DFT results

According to HSE06 on r²SCAN geometries, Si (Fd-3m) substitutionally doped with 1.5×10²¹ cm⁻³ C (3.12 at.%) (regularly spaced neutral dopants, constrained to the pristine r2SCAN cell, no SO coupling) (remark: this method missed its lab check) has a calculated doping-induced band gap change between the host-like band edges of 0.018 eV.
At the RPBE//rev-vdW-DF2 level, decomposition of surface-bound Mo(CH<sub>3</sub>C(CH<sub>2</sub>)(CH<sub>3</sub>)N) to adsorbed Mo and adsorbed CH<sub>3</sub>C(CH<sub>2</sub>)(CH<sub>3</sub>)N on molybdenum (110) (remark: this method puts whole depositions too far uphill) shows a reaction energy with each species adsorbed separately of -0.29 eV.
According to r²SCAN on r²SCAN+rVV10 geometries, a Cl atom (in Cl2Si; bonded to Si, and to Ru of the surface) of reacted SiCl4 (split into Cl2Si (on Ru) and 2 × Cl (on Al and Ru)) on pristine RuAl (110) facet (θ = 1.00 nm⁻²) (remark: other products may be lower) has a Bader effective charge of chlorine in the ground state of -0.70 e, a QTAIM charge of Cl in the presence of the core hole, including the hole's charge of -0.10 e and a screening electrons gained by the adsorbate with the core hole (Bader count, which overstates charge transfer) of 0.75.
According to r²SCAN+rVV10, an N atom (bonded to 2 Si and 2 Co of the surface) of reacted NF3 (split into N (on Co and Si) and 3 × F (on Si)) on clean CoSi<sub>2</sub>(111) with the surface stacking sequence Si/Co/Si (θ = 0.91 nm⁻²) (remark: other products may be lower) has a shortest N–Si bond length to the surface of 1.70 Å, a N-Si bond length to surface (max) of 1.78 Å, a shortest N–Co bond length to the surface of 1.91 Å, a N-Co bond length to surface (max) of 1.92 Å and a vertical offset Δz from the highest non-H atom of the pre-adsorption surface of 0.1 Å.
At the DD-r²SCAN level, a Mo<sub>Si</sub> center in 4H-carborundum (space group P6<sub>3</sub>mc) (quasi-cubic Si site, spin moment 1 μB in charge state +1 and 2 μB in charge state 0) (remark: such values missed their lab check) shows a vertical luminescence energy for conduction-band electron capture, initial defect charge +1 of 1.92 eV, a Franck-Condon photoionization energy for electron release from charge 0 of 2.60 eV, an E<sub>em</sub>^vert (h⁺ capture, initial q = 0) of 0.91 eV and a vertical optical ionization energy, hole to the valence band, initial charge state +1 of 1.58 eV.
At the r²SCAN molecular dynamics level, a recoiling Ge atom in ordered Si<sub>0.5</sub>Ge<sub>0.5</sub> (space group F-43m) (144-atom simulation box at 0 K, 4 bonded Si neighbours, knock-on along [0.17 -1 0.01] at 48° to the direction towards one of them, Si atom 4.3 Å forward along the recoil axis and 1.6 Å off it) (remark: not checked against measurements) shows a stored energy E<sub>stored</sub> of the relaxed displacement damage from a primary knock-on atom of 18.8 eV of 6.86 eV and a stored energy E<sub>stored</sub> of the relaxed displacement damage from a primary knock-on atom of 20.6 eV of 6.98 eV.
At the rev-vdW-DF2 level, AlBr<sub>2</sub>Cl(ads) → AlBrCl(ads) + Br(ads) on Al-terminated Al<sub>3</sub>Ta(110) shows a length of the breaking Al-Br bond in the transition state of 4.97 Å, a TS imaginary mode frequency with a frozen slab (absolute value) of 16 cm⁻¹, a Bader charge on the adsorbate in the transition state (net) of -1.18 e and a ΔZPE‡ (forward) of -0.01 eV.
At the rev-vdW-DF2 level, the reaction Ir(C2H4)(acac)* → Ir(acac)* + C2H4* on Ir(211) (acac: acetylacetonate) (remark: this method missed its lab check; DFT didn't follow the whole path) shows an activation energy (E<sub>a</sub>) relative to the adsorbed reactant state of 0.28 eV.